Ba3 O12 Sr1 V4 [Pmmm, no. 47] by PBE+U → formation energy from the elements -2.86 eV per atom
SnReS2Se2 [P3m1] by rev-vdW-DF2 → formation energy from the elements -0.14 eV per atom
Ni1 Pd2 Ru1 Si4 [Pm, no. 6] by revTPSS (remark: doubtful: it includes the strain energy of another functional's geometry) → formation energy from the elements -0.63 eV per atom
WC [Fm-3m] by DFT (PBEsol) → formation energy from the elements 0.22 eV per atom [measured: WC (simple hexagonal metal sublattice, P-6m2): formation enthalpy -41 kJ/mol (298 K)]